First-principles data

With HSE, we obtain for IrPt₅ [C2/m, no. 12] (at 4 GPa) a near-Fermi-level density of states (DOS, window half-width ≈ 0.2 eV) of 0.996 states/eV per atom.

With DFT-LDA, we obtain for Ca2PbBiO6 [R3] a near-Fermi-level density of states (DOS, window half-width ≈ 0.2 eV) of 0.207 states/eV per atom.

With GGA-PBEsol, we obtain for Ti₄TaAl₅ [P4/mmm, no. 123] a near-Fermi-level density of states (DOS, window half-width ≈ 0.2 eV) of 0.807 states/eV per atom.

With GGA-PBEsol, we obtain for Zr₃W₃Ir₂ [Pmm2, no. 25] (on the lattice of Zr3Nb3Ir2) a near-Fermi-level density of states (DOS, window half-width ≈ 0.2 eV) of 0.723 states/eV per atom.

Calculations on Ti3Sn [Pm-3m] (-0.8% biaxial strain in the (001) plane) with GGA-PBEsol (remark: doubtful: the average over energy may be far from the value at the Fermi level itself, and can even change the other way) yield a near-Fermi-level density of states (DOS, window half-width ≈ 0.2 eV) of 1.437 states/eV per atom.

With optB88-vdW, we obtain for ZrTiCu [Cmmm, no. 65] a near-Fermi-level density of states (DOS, window half-width ≈ 0.2 eV) of 0.678 states/eV per atom.

Calculations on TiZr2SSe5 [P3m1] (on the lattice of TiPt2SSe5) with DFT-LDA yield a near-Fermi-level density of states (DOS, window half-width ≈ 0.2 eV) of 0.229 states/eV per atom.

With r²SCAN, we obtain for AuPd2CuSn2 [P3m1] (+1% uniaxial strain along [1-100]) a near-Fermi-level density of states (DOS, window half-width ≈ 0.2 eV) of 0.294 states/eV per atom, a strain-induced change in total energy of -0.606 meV atom⁻¹ and an axial stress under uniaxial loading (tensile positive) of -0.993 GPa.